{"compound": "adsorbed CH4 on Si(111):OH with every surface Si site bearing one OH", "system": "coverage 0.87 per nm², intact", "method": "r2SCAN+rVV10", "remark": "an idealized termination", "d_min(C_ads···H_surf), nonbonded [Å]": 2.39, "largest change in C-H bond length on adsorption [Å]": 0.002}
{"compound": "CH4 adsorbate on a (111) diamond face whose top carbon atoms each carry one hydrogen atom", "system": "coverage 1.14 per nm², intact", "method": "r2SCAN+rVV10", "d_min(C_ads···H_surf), nonbonded [Å]": 3.07, "largest change in C-H bond length on adsorption [Å]": 0.002}